DFT results

We ran HSE06 hybrid DFT on a (100) slab of NiCo (#62) (8.5 Å film) and found that its work function is 4.52 eV. When Cs2IBr3 (#8) is calculated with PET-OMAD-S (machine-learned potential), the elastic Debye temperature is 85.45 K. When a (100) slab of MoHfV2O8 (#35) (9.8 Å film) is calculated with DFT-LDA, the density of states within about 0.2 eV of the Fermi level is 0.391 states/eV per atom, the spin polarisation near the Fermi level is 16.54 % and the largest spin moment on one atom is 1.539 μB. We ran DFT (PBEsol) on WO3 (P4/nmm) and found that its elastic constant C44 is 59.92 GPa, its Poisson's ratio (Hill average) is 0.272, its longitudinal speed of sound in a polycrystal is 6.768 km/s, its transverse speed of sound in a polycrystal is 3.788 km/s and its elastic Debye temperature is 521.6 K. As measured, WO3 (phase not stated) has a Debye temperature of 380 K (1 to 55 K, calorimetric, heat capacity). We ran rev-vdW-DF2 on Ga3In3As4Sb2 (#25) and found that its computed gap between filled and empty levels is 0.000 eV. When HgCd3Se4 (#8) is calculated with r2SCAN+D4, the computed band gap is 0.40 eV. When a neutral fluorine monovacancy in CuSbF6 (#225) (32-atom cell) is calculated with HSEsol, the net spin moment of the cell is 1 μB and the largest spin moment on one atom is 0.588 μB. We ran HSE06 hybrid DFT on aluminum-site gallium in tau-AlMn (1 in 16) (remark: doubtful) and found that its substitution energy is 0.06 eV.